First-principles data

With PET-OMat-S (machine-learned potential), we obtain for Ba₆SiGeO₂ in I4̄2m (under uniaxial strain of +1.5% in the [110] direction) an E_strained − E_unstrained of 1.089 meV per atom and a longitudinal stress in uniaxial tension (+) or compression (−) of 0.719 GPa.